bare W(110) surface, reaction HfCp(NMe2)3 → Hf(C5H5)(NMe2)2* + NMe2* (HfCp(NMe2)3 = (cyclopentadienyl)tris(dimethylamido)hafnium), 1.13 nm² cell, gas at 10 Pa by transition-state theory on optB88-vdW//r2SCAN+rVV10 (remark: r2SCAN+rVV10 missed its lab check on sticking probabilities; crowded by its periodic images; the adsorbed molecule has a nearly broken bond; the product can fall back, so it assumes a further step that takes 1 s; with estimated vibrations) => log10(net TOF / s⁻¹) at 150 °C, without competing reactions -1.3, log10(net TOF / s⁻¹) at 250 °C, without competing reactions 0.7, log10(net TOF / s⁻¹) at 350 °C, without competing reactions 0.6, log10(net TOF / s⁻¹) at 450 °C, without competing reactions 0.2
bare Ru(0001) surface, reaction Ru(PhEt)(Et-chd) → Ru(PhEt)* + Et-chd* (Ru(PhEt)(Et-chd) = (1-ethyl-1,4-cyclohexadiene)(ethylbenzene)ruthenium) at a full inhibitor layer of pyridine (bound by pyridine → pyridine*; 2.5 per nm²), 1.57 nm² cell, gas at 10 Pa by transition-state theory on rev-vdW-DF2//r2SCAN+rVV10 (remark: not checked against measurements; from a constrained structure, not a true saddle; its electronic state is in doubt; the final products' energy is unknown; the inhibitors move aside, over an unknown barrier; with estimated vibrations) => log10(net TOF / s⁻¹) at 150 °C, without competing reactions -48.8, log10(net TOF / s⁻¹) at 250 °C, without competing reactions -39.5, log10(net TOF / s⁻¹) at 350 °C, without competing reactions -33.2
amorphous HfO2 surface with an OH density of 6.7 nm⁻², reaction Ru(tmm)(CO)3 → Ru(tmm)(CO)2* + CO (Ru(tmm)(CO)3 = tricarbonyl(trimethylenemethane)ruthenium) at a full inhibitor layer of butanethiol (bound by BuSH + OH* → C4H9S* + H2O; 3.3 per nm²), less one molecule per cell,, 1.19 nm² cell, gas at 10 Pa by transition-state theory on ωB97M-V//r2SCAN+rVV10 (remark: not checked against measurements; a higher saddle may lie on the way; a spectator ligand has slipped on or left its metal; an unconfirmed saddle; one patch of a glass that a learned potential made; the separated products may be too high; with estimated vibrations) => log10(net TOF / s⁻¹) at 150 °C, without competing reactions -10.8
methylated amorphous SiO2 (a model of SiOCH), with 2.8 Si-CH3 and 1.4 OH per nm², reaction O-H* + Ru(EtCp)2 → O-Ru(EtCp)* + EtCpH (Ru(EtCp)2 = bis(ethylcyclopentadienyl)ruthenium), 1.45 nm² cell, gas at 10 Pa by transition-state theory on optB88-vdW//r2SCAN+rVV10 (remark: r2SCAN+rVV10 missed its lab check on sticking probabilities; a higher saddle may lie on the way; one patch of a glass that a learned potential made; the product can fall back, so it assumes a further step that takes 1 s; the slab may have a lower form) => log10(net TOF / s⁻¹) at 150 °C, without competing reactions -13.9, log10(net TOF / s⁻¹) at 250 °C, without competing reactions -10.6, log10(net TOF / s⁻¹) at 350 °C, without competing reactions -8.3, log10(net TOF / s⁻¹) at 450 °C, without competing reactions -6.8
amorphous Al2O3 surface with an OH density of 7.2 nm⁻², reaction AlMe3 → AlMe2* + Me* (AlMe3 = trimethylaluminium) at a full inhibitor layer of bis(dimethylamino)dimethylsilane (bound by SiMe2(NMe2)2 + H* → SiC4H12N* + C2H7N; 1.8 per nm²), less one molecule per cell,, 1.11 nm² cell, gas at 10 Pa by transition-state theory on HSE06-D3(BJ)//r2SCAN+rVV10 (remark: not checked against measurements; one patch of a glass that a learned potential made; the product can fall back, so it assumes a further step that takes 1 s; the slab has a lower form; with estimated vibrations) => log10(net TOF / s⁻¹) at 150 °C, without competing reactions 0.4, log10(net TOF / s⁻¹) at 250 °C, without competing reactions 0.3, log10(net TOF / s⁻¹) at 350 °C, without competing reactions -0.4
amorphous Si3N4 with surface densities of 4.3 NH2 and 4.3 NH per nm², reaction N-H* + AsH3 → N-AsH2* + H2, 1.16 nm² cell, gas at 10 Pa by transition-state theory on HSE06-D3(BJ)//r2SCAN+rVV10 (remark: r2SCAN+rVV10 missed its lab check on sticking probabilities; its edge-sharing tetrahedra may be unusually reactive; one patch of a glass that a learned potential made; the saddle covers only part of the step; the slab has a lower form) => log10(net TOF / s⁻¹) at 150 °C, without competing reactions -21.8, log10(net TOF / s⁻¹) at 250 °C, without competing reactions -17.6, log10(net TOF / s⁻¹) at 350 °C, without competing reactions -14.7, log10(net TOF / s⁻¹) at 450 °C, without competing reactions -12.6
bare Mo(110) surface, reaction HfCl4 → HfCl3* + Cl* at a full inhibitor layer of 3-hexyne (bound by hexyne → C6H9* + ½ H2; 3.3 per nm²), less one molecule per cell,, 1.54 nm² cell, gas at 10 Pa by transition-state theory on optB88-vdW//r2SCAN+rVV10 (remark: not checked against measurements; from a constrained structure, not a true saddle; the rate leaves out the wait in a deeper state, so may be far too fast; the top may be a constrained point on the way into the layer; with estimated vibrations) => log10(net TOF / s⁻¹) at 150 °C, without competing reactions 1.4, log10(net TOF / s⁻¹) at 250 °C, without competing reactions 1.2, log10(net TOF / s⁻¹) at 350 °C, without competing reactions 0.1
bare TiN(100), reaction Mo(PhEt)2 → C16H19Mo* + H* (by C-H scission, on the surface's metal atoms; Mo(PhEt)2 = bis(ethylbenzene)molybdenum) at a full inhibitor layer of aniline (bound by aniline → C6H6N* + ½ H2; 4.5 per nm²), less one molecule per cell,, 1.78 nm² cell, gas at 10 Pa by transition-state theory on r2SCAN+rVV10 (remark: not checked against measurements; a structure isn't fully relaxed; assumes that the H is carried off; other bonds change too; with estimated vibrations) => log10(net TOF / s⁻¹) at 150 °C, without competing reactions -11.8, log10(net TOF / s⁻¹) at 250 °C, without competing reactions -9.9, log10(net TOF / s⁻¹) at 350 °C, without competing reactions -8.5
amorphous MoO3 with 4.1 OH/nm² (model of the native oxide on Mo), reaction O-H* + MoCl5 → O-MoCl4* + HCl at a full inhibitor layer of 3-hexyne (bound by hexyne + H* → C6H11*; 2.7 per nm²), 1.46 nm² cell, gas at 10 Pa by transition-state theory on rev-vdW-DF2//r2SCAN+rVV10 (remark: not checked against measurements; a higher saddle may lie on the way; from a constrained structure, not a true saddle; one patch of a glass that a learned potential made; the products lie above the transition state; the separated products may be too high; with estimated vibrations) => log10(net TOF / s⁻¹) at 250 °C, without competing reactions -2.0, log10(net TOF / s⁻¹) at 400 °C, without competing reactions -1.6, log10(net TOF / s⁻¹) at 550 °C, without competing reactions -1.4